crystal  system  theory  remark  quadrupole coupling C_Q of ¹⁷O [MHz]  field-gradient asymmetry η
low-density amorphous InGaZnO4 (5.24 g/cm³)  O atom (neighbours Ga at 1.92 Å (which has 4 O), In at 2.16 Å (4 O), In at 2.37 Å (6 O), Zn at 2.37 Å (4 O); 2.19 Å from the defect) at an O vacancy (charge +2; the missing O was bonded to 1 In and 2 Ga; nearest metals Ga at 1.9 Å, Ga at 2.0 Å, In at 2.6 Å, In at 3.0 Å and Zn at 3.5 Å)  HSE06 on r²SCAN geometries  such values missed their lab check; a learned potential made the glass  -4.03  0.47